{"formula": "A-type La2O3", "case": "silicon–oxygen complex (Si_{La}–O_{i}), charge 0, spin 1/2, about C1 symmetry, nucleus: La with 7 O at 2.35 to 2.74 Å, 2.64 Å from the atom with the most spin, mean of 2 alike", "xc": "r²SCAN on HSE06 geometries", "remark": "this charge is never the stable one; the isotropic part lacks core polarization", "isotropic HFCC for lanthanum-139 [MHz]": -11.8, "b(¹³⁹La) (A∥ = a_iso + 2b) [MHz]": -1.26}